Computed values

- Fr$_2$Hg$_3$Ge$_2$S$_8$ (space group P$\bar{1}$): r²SCAN+rVV10 EFG tensor eigenvalue V$_{zz}$ for Fr -9.21 ×10²¹ V/m², electric field gradient asymmetry η at the francium nucleus 0.89, EFG tensor eigenvalue V$_{zz}$ for Ge 2.31 ×10²¹ V/m², electric field gradient asymmetry η at the germanium nucleus 0.70, absolute value of the nuclear quadrupole coupling constant of germanium 11.0 MHz, highest Ge NQR frequency 1.75 MHz
- MgSn(SO$_4$)$_2$ (space group C2/m): r2SCAN EFG tensor eigenvalue V$_{zz}$ for Mg -0.99 ×10²¹ V/m², electric field gradient asymmetry η at the magnesium nucleus 0.05, absolute value of the nuclear quadrupole coupling constant of magnesium 4.75 MHz, highest Mg NQR frequency 1.42 MHz, EFG tensor eigenvalue V$_{zz}$ for Sn -6.72 ×10²¹ V/m², electric field gradient asymmetry η at the tin nucleus 0.12
- Fr2CuMnS4 (space group Fddd): r²SCAN+rVV10 EFG tensor eigenvalue V$_{zz}$ for Mn 0.34 ×10²¹ V/m², electric field gradient asymmetry η at the manganese nucleus 0.20, absolute value of the nuclear quadrupole coupling constant of manganese 2.73 MHz, highest Mn NQR frequency 0.814 MHz, EFG tensor eigenvalue V$_{zz}$ for S -6.80 ×10²¹ V/m², electric field gradient asymmetry η at the sulfur nucleus 0.91
- Ca$_3$Ag$_2$AuIn$_3$ (space group P$\bar{6}$2m): r2SCAN EFG tensor eigenvalue V$_{zz}$ for In -5.13 ×10²¹ V/m², electric field gradient asymmetry η at the indium nucleus 0.41, absolute value of the nuclear quadrupole coupling constant of indium 95.7 MHz, highest In NQR frequency 15.7 MHz